[HSE06+D3(BJ)] monoclinic HfSe8SnTa2 (space group P2/m), nanosheet, 1 layer (remark: doubtful: it includes the strain energy of another functional's geometry): formation energy from the elements = -0.73 eV per atom
[MS-PBEl] rhombohedral Rh3ScSi7 (space group R-3c), As_Si (8-fold site), 1 in 28: D(E) averaged from about 0.4 eV below to about 0.4 eV above EF = 0.247 states/eV per atom
[GGA-PBEsol] Bi2Ti, (101) surface slab, about 9 Å thick: D(E) averaged from about 0.2 eV below to about 0.2 eV above EF = 0.785 states/eV per atom
[BLYP] cubic NiRhZn2 (space group Fm-3m), (110) surface plane, 8.2 Å film: D(E) averaged from about 0.2 eV below to about 0.2 eV above EF = 0.508 states/eV per atom